crystal; system; theory; remark; QTAIM charge of the attacked Zr center [e]; Bader charge q(O) of the leaving atom [e]
non-crystalline ZrO2; reaction Zr-O + H2O → Zr-OH + H-O of one molecule with one Zr-O bond, single representative site, r(Zr–O) = 2.02 Å, 7 O on the target Zr, 3 Zr on the leaving O, angles to the bond 107°/145°, before the molecule is introduced; r2SCAN+rVV10; a learned potential made the glass; 2.66; -1.30